Calculations on MgCdTe2 (P-4m2) with r2SCAN+rVV10 yield a LTC in the direction of easiest heat flow at 300 K from the phonon Boltzmann equation at the r2SCAN level of 5.51 W/(m K) and an increase in lattice thermal conductivity on isotopic purification at 300 K (dispersion-corrected r2SCAN) of 2.1 %.
With r2SCAN+rVV10, we obtain for SnZrSe4 (P-3m1) (temperature: 300) a LTC in the direction of easiest heat flow at 300 K from the phonon Boltzmann equation at the r2SCAN level of 9.98 W/(m K), a direction-averaged phonon thermal conductivity of the isotopically pure crystal at 300 K from the Boltzmann transport equation with r2SCAN of 7.23 W/(m K), a four-phonon scattering rate of heat-carrying phonons normalized to their total rate at 300 K (Boltzmann equation, r2SCAN functional) of 5.1 %, a mean free path above which phonons carry half of the heat at 300 K (Boltzmann transport, r²SCAN) of 40.5 nm, a κ_ph,a (300 K, r2SCAN BTE) of 9.98 W/(m K) and a BTE-calculated b-direction phonon thermal conductivity κ_ph at 300 K in r2SCAN of 9.98 W/(m K).
With DFT-r2SCAN, we obtain for chalcopyrite MgSiAs2 (I-42d) a LTC in the direction of easiest heat flow at 300 K from the phonon Boltzmann equation at the r2SCAN level of 21.35 W/(m K).
Calculations on AlSiCN (Pmc21) (temperature: 300, grain: 20) with DFT-r2SCAN yield a LTC in the direction of easiest heat flow at 300 K from the phonon Boltzmann equation at the r2SCAN level of 246.45 W/(m K), a direction-averaged phonon thermal conductivity of the isotopically pure crystal at 300 K from the Boltzmann transport equation with r2SCAN of 219.58 W/(m K), a four-phonon scattering rate of heat-carrying phonons normalized to their total rate at 300 K (Boltzmann equation, r2SCAN functional) of 1.6 %, a mean free path above which phonons carry half of the heat at 300 K (Boltzmann transport, r²SCAN) of 351.9 nm, a κ_ph,a (300 K, r2SCAN BTE) of 246.45 W/(m K) and a BTE-calculated b-direction phonon thermal conductivity κ_ph at 300 K in r2SCAN of 199.11 W/(m K).
With r2SCAN+rVV10, we obtain for MgCdSeS (P3m1) a LTC in the direction of easiest heat flow at 300 K from the phonon Boltzmann equation at the r2SCAN level of 10.08 W/(m K).
Calculations on Zn2GeSiN4 (P21) with DFT-r2SCAN yield a LTC in the direction of easiest heat flow at 300 K from the phonon Boltzmann equation at the r2SCAN level of 53.29 W/(m K).
Calculations on TbNaO2 (I41/amd) with DFT-r2SCAN yield a LTC in the direction of easiest heat flow at 300 K from the phonon Boltzmann equation at the r2SCAN level of 7.49 W/(m K).
Calculations on MnMgTe2 (I-42d) (temperature: 300) with DFT-r2SCAN (remark: without scattering by spins) yield a LTC in the direction of easiest heat flow at 300 K from the phonon Boltzmann equation at the r2SCAN level of 12.17 W/(m K), a direction-averaged phonon thermal conductivity of the isotopically pure crystal at 300 K from the Boltzmann transport equation with r2SCAN of 12.38 W/(m K), a κ_ph,a (300 K, r2SCAN BTE) of 12.17 W/(m K), a BTE-calculated b-direction phonon thermal conductivity κ_ph at 300 K in r2SCAN of 12.17 W/(m K) and a phonon thermal conductivity along the c axis at 300 K from r2SCAN Boltzmann transport calculations of 11.78 W/(m K).